{"formula": "Sr4Li4Al3Sn", "sg": "P3m1, No. 156", "xc": "LAK", "remark": "doubtful: it includes the strain energy of another functional's geometry", "mixing energy relative to SrLiSn and SrLiAl in the P63/mmc structure [meV atom⁻¹]": -3.032}